Calculated properties

According to DFT-PBEsol, monoclinic BaHfAsPO8 in No. 8 has a mixing energy relative to BaHfP2O8 and BaHfAs2O8 in the C2/m structure of 3.981 meV/atom.